{"compound": "β-Ga₂O₃ (C2/m) with 4.17% Ta occupancy of the Ga sublattice (N_Ta = 1.6×10²¹ cm⁻³)", "system": "periodic array of neutral dopants, site beside 6 O, at the undoped r2SCAN lattice, site symmetry m, no spin-orbit coupling", "method": "HSE06 on r²SCAN geometries", "remark": "not checked against measurements", "computed ⟨E⟩ − Ev of the majority-spin impurity band in the bandgap [eV]": 3.65, "computed energy of the in-gap impurity band bottom in the majority-spin channel with respect to the valence band edge [eV]": 3.57, "computed height of the majority-spin in-gap dopant band top above the VB edge [eV]": 3.70, "electron filling of the in-gap majority-spin dopant band [%]": 100, "projection of the spin-up (majority) in-gap impurity band onto the Ta atom [%]": 78, "contribution from the neighbours of Ta to the impurity band in the band gap (majority spin) [%]": 10}
{"compound": "hexagonal MoTe₂ (2H, P63/mmc) with 12.5% Re occupancy of the Mo site (1.6×10²¹ Re atoms/cm³)", "system": "bulk layered crystal, periodic array of neutral dopants, at the undoped r2SCAN+rVV10 lattice, site symmetry mm2, no spin-orbit coupling", "method": "TASK on r²SCAN+rVV10 geometries", "remark": "not checked against measurements; another form is close in energy, and other methods may prefer it", "computed ⟨E⟩ − Ev of the majority-spin impurity band in the bandgap [eV]": 0.58, "computed energy of the in-gap impurity band bottom in the majority-spin channel with respect to the valence band edge [eV]": 0.31, "computed height of the majority-spin in-gap dopant band top above the VB edge [eV]": 0.70, "electron filling of the in-gap majority-spin dopant band [%]": 100, "projection of the spin-up (majority) in-gap impurity band onto the Re atom [%]": 29, "contribution from the neighbours of Re to the impurity band in the band gap (majority spin) [%]": 13}
{"compound": "InGaZnO4 (R3m) with V on 11.1% of the Zn sites (1.4×10²¹ cm⁻³)", "system": "crystal with Ga and Zn in separate layers, periodic array of neutral dopants, at the undoped r2SCAN lattice, no spin-orbit coupling", "method": "TASK on r²SCAN geometries", "remark": "not checked against measurements", "computed ⟨E⟩ − Ev of the majority-spin impurity band in the bandgap [eV]": 2.25, "computed energy of the in-gap impurity band bottom in the majority-spin channel with respect to the valence band edge [eV]": 2.24, "computed height of the majority-spin in-gap dopant band top above the VB edge [eV]": 2.26, "electron filling of the in-gap majority-spin dopant band [%]": 100, "projection of the spin-up (majority) in-gap impurity band onto the V atom [%]": 84, "contribution from the neighbours of V to the impurity band in the band gap (majority spin) [%]": 10}